First-principles data

Ag$_2$HgSiS$_3$Se(010) surface [Cm], t$_{film}$ = 7.9 Å by HSE => theoretical minimum direct energy gap 2.543 eV
SbSeCl [P3m1], 2D form, 2-layer slab by evGW0@r2SCAN => theoretical minimum direct energy gap 1.909 eV
KZnSb(11-20) surface [P6$_3$/mmc], t$_{film}$ = 4.5 Å by HSE => theoretical minimum direct energy gap 1.946 eV
Li$_3$Ba$_2$NbN$_4$(001) surface [C2/c], t$_{film}$ = 14.3 Å by HSE => theoretical minimum direct energy gap 2.365 eV
NaSrAs(110) surface [F-43m], t$_{film}$ = 7.6 Å by GGA-PBEsol => theoretical minimum direct energy gap 0.767 eV
Sr$_2$ZnPAs(100) surface [Cmc2$_1$], t$_{film}$ = 8.4 Å by GAM => theoretical minimum direct energy gap 0.500 eV
Cu$_2$SnS$_3$ (dicopper tin trisulfide) [Fdd2], (010) surface plane, t$_{film}$ = 17.1 Å by HSE => theoretical minimum direct energy gap 0.834 eV
Pb3SSe2 [C2/c] by GGA-PBEsol => theoretical minimum direct energy gap 0.178 eV
Sr$_2$TiO$_3$F$_2$ [P4/nmm] by GGA-PBEsol => theoretical minimum direct energy gap 3.035 eV
gamma-CsPbI3 [Pnma], (010) surface, 9.5 Å film by HSE => theoretical minimum direct energy gap 3.585 eV
Hf$_3$TiS$_5$Se$_3$ [Cm] by HSEsol => theoretical minimum direct energy gap 1.153 eV, reciprocal of the direction-averaged inverse hole effective mass 0.321 m0
KCd2Zn2As3 [R-3m], (11-20) surface, 10.5 Å film by HSE => theoretical minimum direct energy gap 0.860 eV